Calculated properties

With DFT-r2SCAN, we obtain for $\mathrm{O_{i}}$ in SiO$_{2}$ glass (mean over sites) (remark: the same calculation in HSE06 failed its lab check; a learned potential made the glass) a transition level above valence band (+1/0) of 0.18 eV, a transition level above valence band (0/-1) of 3.12 eV, a transition level above valence band (-1/-2) of 3.68 eV and a transition level above valence band (0/-2) of 3.40 eV.

Calculations on $\mathrm{N_{i}}$ in InGaZnO$_{4}$ glass (mean over sites) with DFT-HSE06 (remark: this method failed its lab check; a learned potential made the glass; often metastable) yield a transition level above valence band (-1/-2) of 3.71 eV, a transition level below conduction band (-1/-2) of -1.02 eV, a transition level above valence band (-2/-3) of 2.78 eV, a transition level below conduction band (-2/-3) of -0.09 eV, a transition level above valence band (-1/-3) of 3.24 eV and a transition level below conduction band (-1/-3) of -0.55 eV.

With DFT-HSE06, we obtain for $\mathrm{Ga_{Si}}$ in Hf$_{2}$Si$_{2}$N$_{2}$O$_{5}$ glass (mean over sites) (remark: this method failed its lab check in oxides; a learned potential made the glass) a transition level above valence band (-1/-3) of 3.92 eV and a transition level below conduction band (-1/-3) of 0.47 eV.